DFT results

| Formula | System | Functional | Remark | E_B(As 3d) − E_B(As 3d, perfect crystal) [eV] |
|---|---|---|---|---|
| gallium arsenide (GaAs) | C incorporated on the As sublattice paired with an As vacancy, charge +2, atom: As with 4 Ga at 2.39 to 2.50 Å, 4.0 Å from the defect | PBEsol ΔSCF on r²SCAN geometries | such values missed their lab check; one k-point can split like atoms by about 0.3 eV | 0.54 |